DFT-r2SCAN run on tetragonal Cu2Mn [P4/nmm, tetragonal], (103)-oriented surface finished: E_surf = 1.70 J m-2
DFT-r2SCAN run on cubic AlFe4GeO8 [P2_13, cubic], (100)-oriented surface finished: E_surf = 0.82 J m-2
r2SCAN+rVV10 run on rhombohedral ordered GeTe0.25Se0.75 [R3m, rhombohedral], (10-11)-oriented surface finished: E_surf = 0.39 J m-2
DFT-r2SCAN run on orthorhombic Al3Fe3Mn2 [Immm, orthorhombic], (112)-oriented surface finished: E_surf = 1.95 J m-2
DFT-r2SCAN run on cubic ZrBa2PoO6 [Fm-3m, cubic], (210)-oriented surface finished: E_surf = 0.97 J m-2
DFT-PBEsol run on α-moly disilicide [I4/mmm, tetragonal], (001)-oriented surface finished: E_surf = 2.63 J m-2
DFT-r2SCAN run on ZrNbSi [Pnma], (112) surface finished: E_surf = 2.30 J m-2
DFT-r2SCAN run on cubic Cd4O3Te [P-43m, cubic], (110)-oriented surface finished: E_surf = 0.30 J m-2